First-principles data

rhombohedral TaAsCl (space group R3m, #160) by LDA -> density of states within about 0.2 eV of the Fermi level 0.460 states/eV per atom
cubic LaNi2 (space group Fd-3m, #227), lattice parameters set to HfNi2 values by PW91 -> density of states within about 0.2 eV of the Fermi level 0.606 states/eV per atom, largest spin moment on one atom 0.000 μB
C15 ZrV2 (space group Fd-3m, #227) by r²SCAN -> density of states within about 0.2 eV of the Fermi level 2.048 states/eV per atom
WTi3Si4 (space group Pmm2), +1% biaxial strain in the (010) plane by PBEsol -> density of states within about 0.2 eV of the Fermi level 0.518 states/eV per atom, energy relative to the unstrained cell 2.151 meV/atom, mean in-plane stress, positive in tension 2.272 GPa
tetragonal ScAuC2 (space group P4/nmm, #129) by r²SCAN -> density of states within about 0.2 eV of the Fermi level 0.332 states/eV per atom
hexagonal MoVTe4 (space group P-6m2, #187) by LDA -> density of states within about 0.2 eV of the Fermi level 0.394 states/eV per atom, spin polarisation near the Fermi level -17.44 %, largest spin moment on one atom 0.720 μB
orthorhombic MgScLuGe2 (space group Cmmm, #65) by PBE -> density of states within about 0.2 eV of the Fermi level 0.293 states/eV per atom
orthorhombic RuCuAl4 (space group Cmmm, #65), biaxial ε_∥ = -1.5%, (100) plane by r²SCAN -> density of states within about 0.2 eV of the Fermi level 0.290 states/eV per atom, energy relative to the unstrained cell 5.308 meV/atom, mean in-plane stress, positive in tension -4.251 GPa
trigonal Ge2Ga2Te5 (space group P-3m1, #164) by rSCAN -> density of states within about 0.2 eV of the Fermi level 0.337 states/eV per atom
hcp Cu (space group P6_3/mmc, #194), (0001) biaxial strain, ε_∥ = +1.6%, ε_⊥ = 0 by PBE -> density of states within about 0.2 eV of the Fermi level 0.340 states/eV per atom, mean Fermi velocity 9.744 10⁵ m/s, energy relative to the unstrained cell 6.079 meV/atom, mean in-plane stress, positive in tension 4.874 GPa
C54 TiGe2, biaxial ε_∥ = -1.5%, (001) plane by r²SCAN -> density of states within about 0.2 eV of the Fermi level 0.343 states/eV per atom, energy relative to the unstrained cell 5.668 meV/atom, mean in-plane stress, positive in tension -3.662 GPa
hexagonal CoGe (space group P6_3/mmc, #194) by PBEsol -> density of states within about 0.2 eV of the Fermi level 0.568 states/eV per atom, mean Fermi velocity 4.878 10⁵ m/s, shear modulus (Hill average) 60.55 GPa, Young's modulus (Hill average) 163.1 GPa, energy relative to the P213 structure 73.97 meV/atom
orthorhombic Ga4PSb3 (space group Pmm2, #25), lattice parameters set to In4PSb3 values by PBEsol -> density of states within about 0.2 eV of the Fermi level 0.050 states/eV per atom, shear modulus (Hill average) 24.27 GPa, Young's modulus (Hill average) 50.05 GPa, Poisson's ratio (Hill average) 0.031, longitudinal speed of sound in a polycrystal 3.391 km/s, transverse speed of sound in a polycrystal 2.359 km/s
tetragonal LaTaTe (space group P4/nmm, #129), at 4 GPa by PW91 -> density of states within about 0.2 eV of the Fermi level 1.492 states/eV per atom
In3AsSb2 (space group I4/mmm) by r2SCAN+rVV10 (remark: doubtful: the k-mesh, or the interpolation on it, may be too coarse) -> density of states within about 0.2 eV of the Fermi level 0.561 states/eV per atom
orthorhombic ZrGe2 (space group Fddd, #70), lattice parameters set to TiGe2 values by PBE -> density of states within about 0.2 eV of the Fermi level 0.292 states/eV per atom